First-principles data

Within r²SCAN on HSE06 geometries, Ge on Al's site next to Si on Al's site in wurtzite AlN in P63mc (charge +1, spin 1/2, about Cs symmetry, nucleus: Al with 4 N at 1.88 to 1.90 Å, 3.16 Å from the atom with the most spin, mean of 2 alike) (remark: this charge is never the stable one; the sign means little, as η is near 1) is found to have a quadrupole coupling eQVzz/h of ²⁷Al of -2.20 MHz.